Computed values

gaseous Ni(C2H4)(CO), name: carbonyl(ethylene)nickel
functional: B2GP-PLYP-D3(BJ)//ωB97X-D3(BJ)
remark: not checked against measurements; the double hybrid and the other functionals disagree; spin-contaminated
adiabatic electron affinity (AEA): -1.23 eV
anion vertical detachment energy: -0.96 eV

gaseous TeOF2, name: difluorooxotellurium
functional: B2GP-PLYP-D3(BJ)//ωB97X-D3(BJ)
adiabatic electron affinity (AEA): 2.06 eV

gaseous ZnH(NMe2), name: (dimethylamido)hydridozinc
functional: CCSD(T)//ωB97X-D3(BJ)
remark: not checked against measurements; the ion is at best metastable
adiabatic electron affinity (AEA): -0.26 eV
anion vertical detachment energy: 0.66 eV

gaseous SnCl(OH2), name: aquachlorotin
functional: ωB97M-V//ωB97X-D3(BJ)
remark: not checked against measurements
adiabatic electron affinity (AEA) with the anion as a loose complex of fragments: 1.30 eV

gaseous CH3OCF2
functional: ωB97M-V//ωB97X-D3(BJ)
remark: not checked against measurements
adiabatic electron affinity including structural rearrangement of the anion: 3.93 eV

gaseous TaCl3(NH2), name: amidotrichlorotantalum
functional: ωB97M-V//ωB97X-D3(BJ)
remark: not checked against measurements; spin-contaminated
adiabatic electron affinity (AEA): 1.44 eV
anion vertical detachment energy: 2.33 eV

gaseous MeCp, name: methylcyclopentadienyl radical
functional: CCSD(T)//ωB97X-D3(BJ)
adiabatic electron affinity (AEA): 1.66 eV

gaseous RuMe2, name: dimethylruthenium
functional: PBE0-D3(BJ)//ωB97X-D3(BJ)
remark: not checked against measurements; a ground state's spin is unsure
adiabatic electron affinity (AEA): 0.81 eV
anion vertical detachment energy: 1.51 eV